Simulation summary

When Co2Pd2Pt3 [C2/m] is calculated with r2SCAN, the enthalpy of formation is -0.09 eV per atom. We ran r²SCAN+rVV10 on C7H14O6P2 [C2/c] and found that its enthalpy of formation is -0.65 eV per atom. When BaSrCuO3 [Imm2] is calculated with r2SCAN, the enthalpy of formation is -2.23 eV per atom. We ran r²SCAN+rVV10 on Ba2BiI [R-3m] and found that its enthalpy of formation is -1.58 eV per atom. We ran r2SCAN on YCu4Ga6 [P-6m2] and found that its enthalpy of formation is -0.23 eV per atom. We ran r2SCAN on K4UPu3O12 [Immm] and found that its enthalpy of formation is -2.90 eV per atom. We ran r2SCAN on IrPdGe2 [P21/m] and found that its enthalpy of formation is -0.41 eV per atom. When Ni3(P2O7)2 [P-1] is calculated with r²SCAN+U+rVV10, the enthalpy of formation is -1.92 eV per atom. When hafnium oxysulfide (HfOS) [P4/nmm] is calculated with r2SCAN, the enthalpy of formation is -2.75 eV per atom. We ran r2SCAN on Ti3VSn2N2 [P3m1] and found that its enthalpy of formation is -1.04 eV per atom. When FrNaCdSe2 [I-4m2] is calculated with r²SCAN+rVV10, the enthalpy of formation is -1.14 eV per atom. When Y2Ni4ZnSn3 [P-4m2] is calculated with r2SCAN, the enthalpy of formation is -0.47 eV per atom.